DFT results

According to DFT (r2SCAN), Ca3PI3 (space group Pmm2, orthorhombic) has an average electronic part of the relative permittivity of 3.908 and an isotropically averaged refractive index n(λ → ∞) of 1.977. At the r2SCAN+rVV10 level, Mg3Sc3Au2 (space group P-62m, hexagonal) shows a density of states within about 0.2 eV of the Fermi energy of 0.744 states/eV per atom. At the MACE-MPA-0 (machine-learned potential) level, TlSbF4 (space group C2, monoclinic) (remark: without LO-TO splitting) shows a highest-frequency Γ mode without LO–TO splitting of 487 cm-1. According to MACE-MPA-0 (machine-learned potential), ScZrGe4 (space group F-43m, cubic) (remark: without LO-TO splitting) has a highest-frequency Γ mode without LO–TO splitting of 220 cm-1.